Computed values

Crystal	Symmetry	System	Functional	Result	experimental value
Sn4Se4Br	#164	-	r2SCAN+rVV10	density ρ 5.70 g/cm³; E_hull (compound itself excluded from the hull) 68 meV atom⁻¹; cohesive energy E_c 3.37 eV/atom; electronic DOS g(E_F) 0.30 per eV per atom	-
beta-NaGaO2	-	-	derived from AMSET without the carriers' screening of phonons (r2SCAN's bands fitted to HSE06's, with spin-orbit coupling), and from the phonons' Boltzmann equation (r2SCAN)	peak n-type ZT at 600 K with the lattice thermal conductivity scaled from 300 K 0.0215	-
MgGa10O16	#160	-	Boltzmann equation in r2SCAN	ratio of coherence conductivity κ_c to total lattice thermal conductivity κ_L at 300 K (BTE with the r2SCAN functional) 7.67 %; max/min LTC anisotropy at 300 K (DFT-r2SCAN + BTE) 1.08; minimum over directions of the lattice thermal conductivity κ_l at 300 K from r2SCAN Boltzmann transport 12.63 W/mK; mean relative spectral width of the phonon modes at 300 K from Boltzmann transport theory at the r²SCAN level 1.65 %; directionally averaged lattice contribution to the thermal conductivity at 300 K (DFT, r2SCAN) 13.0 W/mK	-
ZrSnSe4	#164	-	HSE06	atomic volume 28.7 Å3/atom	-
In2GeTe4	#82	-	HSE06	calculated min. direct gap 1.68 eV	-
BaLa2Sc2O7	#136	-	Meep, on r2SCAN with the gap of HSE06	flat-lens zone efficiency at λ = 365 nm 64.9 %	-
α-Ti3AlC2	-	-	r2SCAN	ρ(300 K) 16.9 uOhm cm	resistivity = 39 μΩ cm (polycrystal, 95.3% dense, pressureless sintered)
Rb2Sb4S7	#14	(001) surface plane	r2SCAN+rVV10	surface energy per unit area 0.27 J/m²	-
CsLaNb2O7	#123	-	r2SCAN+rVV10	formation energy from the elements -3.15 eV/atom	-
Cr5SiB2	#140	-	PBEsol	atomic volume 9.8 Å3/atom	-
Ti3GaC	#221	-	r2SCAN	formation energy from the elements -0.70 eV/atom	-
Na6MnCl8	#225	-	r2SCAN	formation energy from the elements -2.01 eV/atom	-
VMo7	#123	-	PBEsol	resistivity of a square wire of width 8 nm at 300 K 14.5 uOhm cm	-
Lu2CdS4	Fd-3m	-	full matrix elements in PBEsol, on HSE06's bands	μ_e from full e–ph matrix elements 160 cm2/V·s	-
IrGa2	#63	-	r2SCAN+rVV10	formation energy from the elements -0.50 eV/atom	-
Tl2GeO3	#36	(100) surface plane	r2SCAN	surface energy per unit area 0.07 J/m²	-
Sn5W8O22	#176	temperature: 300, mass of: W, mass: 297.0	Boltzmann equation in r2SCAN, with W's mass set to 297	r2SCAN Boltzmann-transport lattice thermal conductivity κ_lat at 300 K, averaged over x, y and z, with the mass of one element artificially changed 3.16 W/mK; largest principal value of the r2SCAN BTE lattice thermal conductivity tensor at 300 K with the mass of one element artificially altered 3.66 W/mK; κ_lat along the lowest-conductivity axis (T = 300 K, BTE, r²SCAN, mass of one atomic species changed) 2.14 W/mK; κ_lat anisotropy ratio (max/min) at 300 K from the r2SCAN phonon BTE with mass substitution on a single element 1.71; direction-averaged κ_L at 300 K without isotope scattering (r2SCAN phonon BTE, modified atomic mass for one element) 3.24 W/mK; mean relative phonon linewidth at 300 K (BTE, r2SCAN, one element's mass changed) 1.62 %	-
Heusler Pd2ZrAl	Fm-3m	-	r2SCAN	net magnetization 0.00 μ_B/atom	-
SrCa2Y6O12	#174	-	r2SCAN	formation energy from the elements -3.60 eV/atom	-
MgCdSn2As4	#82	(001) surface plane	r2SCAN+rVV10	surface energy per unit area 0.82 J/m²	-
ZnAl10O16	#160	-	r2SCAN	atomic volume 9.3 Å3/atom	-
inverse spinel FeGa2O4	#74	-	HSE06	Λ_50 at 300 K (phonon BTE, HSE06) 118.6 nm; four-phonon scattering fraction for heat-carrying phonons at 300 K (BTE, HSE06) 3.6 %	-
AlSe	R3m	-	HSE06+D3	formation energy from the elements -0.78 eV/atom	-
TlBiP2Se6	#14	-	r2SCAN+rVV10	density ρ 5.89 g/cm³; E_hull (compound itself excluded from the hull) 7 meV atom⁻¹; cohesive energy E_c 3.13 eV/atom	-